Simulation summary

r2SCAN+rVV10 predicts that Y2OsNiSi4 (Pm) has an average DOS within approximately ±0.4 eV of the Fermi level of 0.435 states/eV per atom.
r²SCAN predicts that a Zn dopant on a Mg site in CaMgP (I4/mmm) (1 of 10 replaced) has an energy of substitution of 0.46 eV.